Simulation summary

PBEsol predicts that substitutional P on the Si site (P(Si)) (site 1 of 3) in GeSi₉ in #82 (1 out of 27) has a substitution energy of 0.15 eV.

PBE+D3(BJ) gives a sheet of 6H-CdI2 in P-3m1 (1 layer) an electron affinity of 3.84 eV.

PBE gives Ti₂N₂O in #36 a lattice constant a of 10.09 Å, a lattice constant b of 6.053 Å, a lattice constant c of 5.465 Å, a density of 2.780 g/cm³, a mean distance to the nearest neighbour of 1.859 Å and a shortest distance between two atoms of 1.825 Å.

When bulk AlSb (F-43m) is measured, the band gap is 1.63 eV (300 K). WC gives a (110) slab of AlSb (aluminium antimonide) (slab thickness = 10.9 Å) a calculated band gap of 0.45 eV.

HSE06@PBE gives a (110) slab of GeSi₃ in #51 (H-capped slab of thickness 4.1 Å) a calculated band gap of 3.39 eV.

MS2 predicts that Ta₂Si (ditantalum silicide) in #72 (at a (100) biaxial strain of -1%) has a density of states within about 0.4 eV of the Fermi level of 0.558 states/eV per atom.

HSE06@PBE gives a sheet of Ga2TeSe in R3m (4 layers) (remark: doubtful) an electron affinity of 3.58 eV.

LDA predicts that SrTiTe3 in P63/mmc (remark: doubtful: it includes the strain energy of another functional's geometry) has an energy of formation of -0.92 eV per atom.

r²SCAN+D3(BJ) gives an isolated sheet of rhombohedral bismuth(III) iodide (1-layer) a cleavage energy of 0.17 J/m².

r²SCAN predicts that the (11-20) surface of Ge3C in P-6m2 (9.1 Å film) (remark: doubtful: the gap is so narrow that the bands may be crossed or inverted) has a calculated band gap of 0.12 eV.

PBE predicts that Ti substituting for Y in YScF6 in Fm-3m (1 in 4) (remark: doubtful: it includes the strain energy of another functional's geometry) has a substitution energy of 3.89 eV.

PBE gives the (110) surface of WMoGe2Si2 in P4mm (9.3 Å film) a surface energy of 1.91 J/m².

PET-MAD-S 1.6 (machine-learned potential) gives CuAuSb₂ in #164 a volume of 21.4 Å³ per atom.

PBE predicts that Sb substituting for Hf in HfSSe in P3m1 (1 in 9) (remark: doubtful: it includes the strain energy of another functional's geometry) has a substitution energy of 4.63 eV.

PBE gives a (001)-oriented slab of ScP (scandium monophosphide) (thickness ≈ 11 Å, Ti substituted for the outermost Sc) a work function of 4.23 eV.

PBEsol predicts that an isolated sheet of SbInSeTe₂ (remark: doubtful) has an electron affinity of 4.33 eV.

LDA predicts that a (001) slab of NiPd₂RuGe₂ in #115 (slab thickness = 13.0 Å) has a density of states within about 0.2 eV of the Fermi level of 0.978 states/eV per atom.

PBEsol predicts that a neutral Cu-site vacancy (V(Cu)) in CuKO in #139 (36-atom host supercell, chemical potentials taken from the elemental phases) has a defect formation energy of 1.23 eV.

LDA gives HfGeO₄ (hafnium germanate) in #11 a density of 7.979 g/cm³, a mean distance to the nearest neighbour of 1.857 Å, a lattice constant a of 5.702 Å, a lattice constant b of 3.579 Å, a lattice constant c of 6.945 Å and a β of the conventional cell of 112.3 °.

PBEsol predicts that the (100) surface of TiNbGeSi3 in C2 (8.4 Å film) has a density of states within about 0.2 eV of the Fermi level of 0.593 states/eV per atom.

Experiment gives bulk Mo0.5W0.5S2 (alloy, P63/mmc) a smallest direct gap of 1.86 eV (300 K, A exciton transition energy, exciton binding not added). PBE0@PBE predicts that an isolated sheet of MoWS₄ in #51 (layer count 3) has a calculated smallest direct gap of 2.801 eV.

LDA (VWN) gives SnZn₃Te₄ in #221 (remark: doubtful: it includes the strain energy of another functional's geometry) an energy of mixing from SnTe and ZnTe in the Fm-3m structure of 35.03 meV/atom.

LDA predicts that the (010) surface of CoNiGeSi in P21/m (9.8 Å film) has a density of states within about 0.2 eV of the Fermi level of 0.473 states/eV per atom.

PBE gives Cd3Mn2Te5 in Cm a largest spin moment on one atom of 4.338 μB.